Calculated properties

optB88-vdW//rev-vdW-DF2 predicts that the reaction SiH4* → SiH3* + H* on Si-terminated PtSi(011) (axes b < a < c) precovered with 3.8 CH2CHCH2 per nm² (1.58 nm² cell) (remark: the same calculation in rev-vdW-DF2 missed its lab check on clean surfaces' barriers; the barrier may be too low, as DFT didn't follow the whole path) has a forward barrier E_a,fwd, referenced to the adsorbed reactant of 0.70 eV, an E_a,rev (from separately adsorbed products) of 1.42 eV and an apparent activation barrier, referenced to the gas-phase reactant of 0.34 eV. r2SCAN+rVV10//rev-vdW-DF2 predicts that the dissociation step *CH₃OH → *CH₃ + *OH on O/Ir(111) with 9.7 O atoms per nm² already on the surface (surface cell area 1.03 nm²) (remark: the same calculation in rev-vdW-DF2 missed its lab check on clean surfaces' barriers; the layer rearranges into a higher form than its reference, and a lower one may exist; the barrier may be too high, as the path starts above the reactants' lowest state; the search may have missed a lower arrangement of the layer) has a forward barrier E_a,fwd, referenced to the adsorbed reactant of 2.49 eV and an E_a,rev (from separately adsorbed products) of 1.84 eV. r2SCAN+rVV10//rev-vdW-DF2 predicts that the reaction cyclo[CH(SiCl2)CHCHCHCH]* → cyclo[CH(SiCl)CHCHCHCH]* + Cl* on Si/Ti-terminated C54-TiSi2(131) (axes a < b < c) (remark: the same calculation in rev-vdW-DF2 missed its lab check; the saddle has no imaginary mode on a rigid slab; the barrier may be too low, as DFT didn't follow the whole path) has a forward barrier E_a,fwd, referenced to the adsorbed reactant of 0.18 eV. rev-vdW-DF2 predicts that the decomposition of chemisorbed or physisorbed CHCC to surface-bound CCC and H on Al/Ru-terminated RuAl(110) (remark: this method missed its lab check) has a forward barrier E_a,fwd, referenced to the adsorbed reactant of 0.91 eV. r2SCAN+rVV10//rev-vdW-DF2 predicts that the reaction Al(EtCp)I2* → Al(EtCp)I* + I* on Al-terminated Ni2Al3(10-11) (remark: the same calculation in rev-vdW-DF2 missed its lab check; an adsorbate's ring lies on the surface, and has nearly left its metal) has a forward barrier E_a,fwd, referenced to the adsorbed reactant of 0.06 eV. rev-vdW-DF2 predicts that the reaction TiCpCl3* → TiCpCl2* + Cl* on Al-terminated Al3Ti(110) precovered with 5.0 C2H5 per nm² (surface cell area 1.4 nm²) (remark: this method missed its lab check on clean surfaces' barriers; the program warned about an electronic state; the layer rearranges into a higher form than its reference, and a lower one may exist) has a forward barrier E_a,fwd, referenced to the adsorbed reactant of 0.70 eV and an apparent activation barrier, referenced to the gas-phase reactant of 0.23 eV. r2SCAN+rVV10//rev-vdW-DF2 gives *AlFI → *AlF + *I on NiAl(100) (Al-terminated) (remark: the same calculation in rev-vdW-DF2 missed its lab check; the saddle is mainly another motion than the bond's breaking) a forward barrier E_a,fwd, referenced to the adsorbed reactant of 0.03 eV. r2SCAN+rVV10//rev-vdW-DF2 predicts that decomposition of adsorbed CH₃N(CH)CH₂ to adsorbed CH₃NCH₂ and adsorbed CH on the Pt(111) surface (remark: the same calculation in rev-vdW-DF2 missed its lab check) has a forward barrier E_a,fwd, referenced to the adsorbed reactant of 1.26 eV. RPBE//rev-vdW-DF2 gives the formation of AlCl₂* and Cl* from AlCl₃* on the Al/Rh-terminated RhAl(110) slab with F preadsorbed at an areal density of 11.9 nm⁻² (surface cell area 1.01 nm²) (remark: the surface itself rearranges; the layer rearranges into a lower form than its reference; an adsorbed state may be short-lived; it may split as it lands; counts from the reactant's rearranged layer; may include a further rebuilding of the surface; the reactant is unbound in this method, so this means little) a forward barrier E_a,fwd, referenced to the adsorbed reactant of 0.07 eV. optB88-vdW//rev-vdW-DF2 gives the decomposition of chemisorbed or physisorbed CH₃CH(CH₃)NCHCNC(CH₃)CH₃ to surface-bound CH₃CH(CH₂)NCHCNC(CH₃)CH₃ and H on Co/Si-terminated CoSi₂(110) (remark: the same calculation in rev-vdW-DF2 missed its lab check) a forward barrier E_a,fwd, referenced to the adsorbed reactant of 1.02 eV. rev-vdW-DF2 predicts that the reaction Mo(PF3)4* → Mo(PF3)3* + PF3* on Mo/N-terminated β-Mo2N(001) (remark: this method missed its lab check) has a forward barrier E_a,fwd, referenced to the adsorbed reactant of 0.08 eV. r2SCAN+rVV10//rev-vdW-DF2 gives the reaction N2H4* → 2 NH2* on Mo(110) precovered with 2.9 (CH3)3CN per nm² (1.75 nm² cell) (remark: the same calculation in rev-vdW-DF2 missed its lab check on clean surfaces' barriers) a forward barrier E_a,fwd, referenced to the adsorbed reactant of 0.37 eV and an E_a,rev (from separately adsorbed products) of 3.33 eV. rev-vdW-DF2 predicts that cleavage of CH₃NC* into CH₂NC* + H* on a δ-Ni₂Si(100) slab (cell axes b < a < c) terminated by Ni and pre-covered by 15.3 Si per nm² (surface cell area 1.05 nm²) (remark: this method missed its lab check on clean surfaces' barriers; the barrier may be too high, as the path starts above the reactants' lowest state; the surface itself rearranges) has a forward barrier E_a,fwd, referenced to the adsorbed reactant of 1.17 eV, an E_a,rev (from separately adsorbed products) of 1.09 eV and a ΔΔE_TS (covered − clean, each vs. gas phase) of 0.46 eV. RPBE//rev-vdW-DF2 gives adsorbed CH₃CHC → adsorbed CH₂CHC + adsorbed H on θ-CuAl₂(101) with Al/Cu termination a forward barrier E_a,fwd, referenced to the adsorbed reactant of 1.47 eV. optB88-vdW//rev-vdW-DF2 predicts that the reaction SiHCH3* → CH3* + SiH* on Ni/Si-terminated NiSi(010) (axes b < a < c) (remark: the same calculation in rev-vdW-DF2 missed its lab check) has a forward barrier E_a,fwd, referenced to the adsorbed reactant of 0.90 eV. RPBE//rev-vdW-DF2 gives the reaction TaBr* → Ta* + Br* on Si-terminated TaSi2(10-12) precovered with 3.9 Cl per nm² (1.53 nm² cell) (remark: the layer rearranges into a higher form than its reference, and a lower one may exist; only an estimate, as no saddle converged) a forward barrier E_a,fwd, referenced to the adsorbed reactant of 2.28 eV. optB88-vdW//rev-vdW-DF2 predicts that the elementary step HCOOH* → HCOO* + H* on Cl-covered Rh(211) with 5.6 preadsorbed Cl atoms per nm² (surface cell area 1.07 nm²) (remark: the same calculation in rev-vdW-DF2 missed its lab check on clean surfaces' barriers) has a forward barrier E_a,fwd, referenced to the adsorbed reactant of 0.64 eV, an E_a,rev (from separately adsorbed products) of 0.73 eV and a ΔΔE_TS (covered − clean, each vs. gas phase) of 0.63 eV. r2SCAN+rVV10//rev-vdW-DF2 gives the reaction RhF5* → RhF4* + F* on Si-terminated MnP-type RhSi(011) (axes b < a < c) precovered with 7.6 F per nm² (surface cell area 1.58 nm²) (remark: the same calculation in rev-vdW-DF2 missed its lab check on clean surfaces' barriers; the surface itself rearranges; the layer rearranges into a higher form than its reference, and a lower one may exist; an adsorbed state may be short-lived; the search may have missed a lower arrangement of the layer) a forward barrier E_a,fwd, referenced to the adsorbed reactant of 0.19 eV. r2SCAN+rVV10//rev-vdW-DF2 predicts that the reaction Ni(CH2CHCH2)(Cp)* → Ni(CH2CHCH)(Cp)* + H* on Si-terminated NiSi2(111) precovered with 5.2 CH2CHCH2 per nm² (surface cell area 1.15 nm²) (remark: the same calculation in rev-vdW-DF2 missed its lab check on clean surfaces' barriers; the surface itself rearranges; the layer rearranges into a lower form than its reference; the layer has a lower arrangement that the search missed; counts from the reactant's rearranged layer; the top may be too high, as its layer is in a higher form than the reactant's; the search may have missed a lower arrangement of the layer) has a forward barrier E_a,fwd, referenced to the adsorbed reactant of 1.80 eV. rev-vdW-DF2 gives the reaction Mo(N(CH3)2)4* → Mo(CH3NCH2)(N(CH3)2)3* + H* on Si-terminated tetragonal MoSi2(112) precovered with 4.8 CH3 per nm² (surface cell area 1.65 nm²) (remark: this method missed its lab check on clean surfaces' barriers; the barrier may be too high, as the path starts above the reactants' lowest state) a forward barrier E_a,fwd, referenced to the adsorbed reactant of 2.01 eV and an apparent activation barrier, referenced to the gas-phase reactant of 1.22 eV. rev-vdW-DF2 predicts that the reaction C2H2* → 2 CH* on Al/Co-terminated CoAl(110) precovered with 4.4 CO per nm² (0.91 nm² cell) (remark: this method missed its lab check on clean surfaces' barriers) has a forward barrier E_a,fwd, referenced to the adsorbed reactant of 1.79 eV, an E_a,rev (from separately adsorbed products) of 1.08 eV and a ΔΔE_TS (covered − clean, each vs. gas phase) of 0.25 eV. r2SCAN+rVV10//rev-vdW-DF2 gives the reaction CHNC* → CH* + CN* on Sc/Si-terminated ScSi(010) (axes c < a < b) (remark: the same calculation in rev-vdW-DF2 missed its lab check) a forward barrier E_a,fwd, referenced to the adsorbed reactant of 0.88 eV. r2SCAN+rVV10//rev-vdW-DF2 gives the dissociation of CH₃CH₂CH₂CH₃* into CH₃CH₂CH₂CH₂* and H* on the Si-terminated HfSi(210) surface (lattice parameters b < c < a) (remark: the same calculation in rev-vdW-DF2 missed its lab check) a forward barrier E_a,fwd, referenced to the adsorbed reactant of 1.06 eV and an apparent activation barrier, referenced to the gas-phase reactant of 0.46 eV. RPBE//rev-vdW-DF2 gives the reaction Ru(cymene)(chd)* → Ru(cyclo[C(CH(CH3)2)CHCHC(CH2)CHCH])(chd)* + H* on Ru(0001) precovered with 5.7 CO per nm² (1.59 nm² cell, chd: 1,3-cyclohexadiene, cymene: p-cymene) (remark: the reactant is unbound in this method, so this means little) a forward barrier E_a,fwd, referenced to the adsorbed reactant of 0.81 eV. RPBE//rev-vdW-DF2 predicts that the MoCl₅* → MoCl₄* + Cl* step on Si-terminated Mo₃Si(110) at a CH₃ precoverage of 5.9 nm⁻² (surface cell area 1.35 nm²) (remark: the layer rearranges into a higher form than its reference, and a lower one may exist; the reactant is unbound in this method, so this means little) has a forward barrier E_a,fwd, referenced to the adsorbed reactant of 0.44 eV. RPBE//rev-vdW-DF2 predicts that the reaction Al(N(CH3)2)2(MeCp)* → Al(N(CH3)2)(MeCp)* + N(CH3)2* on Al-terminated D023-ZrAl3(110) has a forward barrier E_a,fwd, referenced to the adsorbed reactant of 0.37 eV and an apparent activation barrier, referenced to the gas-phase reactant of -0.64 eV. RPBE//rev-vdW-DF2 predicts that the splitting of surface-bound CoCl₂ into surface-bound CoCl and Cl on the Co/Si-terminated (100) face of CoSi already carrying 13.7 adsorbed silicon atoms per square nanometer (surface cell area 1.17 nm²) (remark: it may split as it lands; the saddle has no imaginary mode on a rigid slab; the top lies below the separated reactants or products) has a forward barrier E_a,fwd, referenced to the adsorbed reactant of -0.03 eV. RPBE//rev-vdW-DF2 gives SiH₂SiH₂* → 2 SiH₂* on Si/Ti-terminated Ti₅Si₃(0001) (remark: the program warned about an electronic state) a forward barrier E_a,fwd, referenced to the adsorbed reactant of 0.84 eV. optB88-vdW//rev-vdW-DF2 predicts that the reaction ScCp2Cl* → Sc(cyclo[CCHCHCHCH])CpCl* + H* on Al/Sc-terminated Al3Sc(111) precovered with 6.9 CH3 per nm² (surface cell area 2.03 nm²) (remark: the same calculation in rev-vdW-DF2 missed its lab check on clean surfaces' barriers; the barrier may be far too high, as the path may not begin at the reactant's lowest pose; the surface itself rearranges; the layer rearranges into a higher form than its reference, and a lower one may exist) has a forward barrier E_a,fwd, referenced to the adsorbed reactant of 1.85 eV and an apparent activation barrier, referenced to the gas-phase reactant of 0.85 eV.